Calculated properties

Compound, System, Method, Remark, Initial-state O 1s binding-energy shift (relative to its element's mean in the defect-free film) [eV], Initial-state O 1s binding-energy shift (relative to the same atom without the defect) [eV]
amorphous InGaZnO₄ quenched at 270 K/ps, "O atom (bonded to 2 In and 1 Zn; 3.75 Å from the defect) at interstitial H (charge +1; as a hydroxyl; nearest metals Ga at 2.3 Å, Zn at 2.5 Å, Zn at 2.6 Å, Ga at 2.6 Å and Zn at 2.8 Å)", DFT (r2SCAN), "not checked against measurements; a learned potential made the glass; includes a lasting rearrangement of the glass; without the cell's charged background, about 0.2 eV higher per unit of positive charge; with the core hole its sign may differ", 0.21, 0.07
amorphous In-Ga-Zn-O (In:Ga:Zn = 1:3:2), "O atom (bonded to 2 Ga and 2 Zn; to 2 Ga and 1 Zn without the defect; 3.08 Å from the defect) at an O vacancy (charge +2; the missing O was bonded to 1 In and 2 Ga; nearest metals Ga at 2.2 Å, In at 2.6 Å, Ga at 3.0 Å, Zn at 3.4 Å and In at 3.5 Å)", DFT (r2SCAN), "not checked against measurements; a learned potential made the glass; includes a lasting rearrangement of the glass; without the cell's charged background, about 0.2 eV higher per unit of positive charge; with the core hole its sign may differ", 0.28, 0.17
non-crystalline In-Zn oxide of metal composition In:Zn = 1:5, "O atom (neighbours Zn at 1.90 Å (which has 4 O), Zn at 1.93 Å (4 O), In at 2.04 Å (4 O); 2.77 Å from the defect) at an O vacancy holding two H (charge 0; as two H on metals; the missing O was bonded to 3 In; nearest metals In at 2.0 Å, In at 2.3 Å, In at 2.8 Å, Zn at 3.5 Å and Zn at 3.6 Å)", DFT (r2SCAN), not checked against measurements; a learned potential made the glass; with the core hole its sign may differ, -0.25, 0.32
amorphous In-Ga-Zn-O (In:Ga:Zn = 1:1:2), "O atom (bonded to 1 Ga and 3 Zn; 2.78 Å from the defect) at an O vacancy holding one H (charge +1; as H on metal; the missing O was bonded to 1 In, 1 Ga and 2 Zn; nearest metals Zn at 1.6 Å, In at 2.0 Å, Ga at 2.5 Å, Zn at 3.1 Å and Zn at 3.3 Å)", DFT (r2SCAN), "not checked against measurements; a learned potential made the glass; includes a lasting rearrangement of the glass; without the cell's charged background, about 0.2 eV higher per unit of positive charge; with the core hole its sign may differ", -0.24, -0.15
amorphous In2O3, "O atom (bonded to 3 In; 2.87 Å from the defect) at interstitial H (charge -1; as H on metal; nearest metals In at 1.8 Å, In at 2.0 Å, In at 2.5 Å, In at 3.3 Å and In at 3.7 Å)", DFT (r2SCAN), "not checked against measurements; a learned potential made the glass; usually not the lowest form at this charge; without the cell's charged background, about 0.2 eV higher per unit of positive charge; with the core hole its sign may differ", -0.58, -0.04
amorphous In-Ga-Zn-O (In:Ga:Zn = 2:1:1), "O atom (bonded to 4 In; to 2 In and 1 Ga without the defect; 2.58 Å from the defect) at interstitial H (charge -1; as H on metal; nearest metals Ga at 1.5 Å, In at 2.3 Å, In at 2.9 Å, In at 3.1 Å and In at 3.3 Å)", DFT (r2SCAN), "not checked against measurements; a learned potential made the glass; usually not the lowest form at this charge; includes a lasting rearrangement of the glass; without the cell's charged background, about 0.2 eV higher per unit of positive charge; with the core hole its sign may differ", -0.12, 0.19
non-crystalline Ga-Zn oxide of metal composition Ga:Zn = 5:1, "O atom (bonded to 3 Ga; 3.46 Å from the defect) at an O vacancy holding one H (charge +1; as H on metal; the missing O was bonded to 3 Ga; nearest metals Ga at 1.8 Å, Ga at 2.2 Å, Ga at 2.4 Å, Ga at 3.3 Å and Ga at 3.5 Å)", DFT (r2SCAN), "not checked against measurements; a learned potential made the glass; without the cell's charged background, about 0.2 eV higher per unit of positive charge; with the core hole its sign may differ", -0.08, 0.36
amorphous In-Ga oxide (In:Ga = 3:1), "O atom (bonded to 2 In and 1 Ga; 2.70 Å from the defect) at an O vacancy holding two H (charge 0; as two H on metals; the missing O was bonded to 2 In and 2 Ga; nearest metals Ga at 2.1 Å, In at 2.1 Å, Ga at 2.2 Å, In at 2.5 Å and Ga at 3.3 Å)", DFT (r2SCAN), not checked against measurements; a learned potential made the glass; with the core hole its sign may differ, -0.53, 0.04
amorphous In-Ga-Zn-O (In:Ga:Zn = 4:2:3), "O atom (bonded to 2 In and 2 Zn; 3.36 Å from the defect) at interstitial H (charge +1; as a hydroxyl; nearest metals Zn at 2.5 Å, Zn at 2.7 Å, Zn at 2.8 Å, In at 2.9 Å and Ga at 3.6 Å)", DFT (r2SCAN), "not checked against measurements; a learned potential made the glass; without the cell's charged background, about 0.2 eV higher per unit of positive charge; with the core hole its sign may differ", 0.44, 0.38